Computed values

Within r2SCAN+rVV10, triisobutylaluminium adsorbed on a full inhibitor layer of butanethiol (bound by BuSH → C4H9S* + ½ H2; 5.7 per nm²) on bare (0001) face of ruthenium (cell footprint 1.57 nm²) is found to have a shortest distance from the molecule's Al to an inhibitor's H of 3.04 Å, a height of the precursor's Al above the undisturbed layer's top heavy atom of 3.2 Å and a net Bader charge of the adsorbed molecule of 0.01 e.